DFT results

Compound & Method & Ideal work of separation (W$_{sep}$) [J/m2] & Shortest interatomic distance across the interface [angstrom] & Interface dipole (ID) [eV] \\
\hline
Cc Cu2SnS3(010) on F-43m AlAs(100) & r2SCAN+rVV10 & 1.56 & 2.25 & -0.39 \\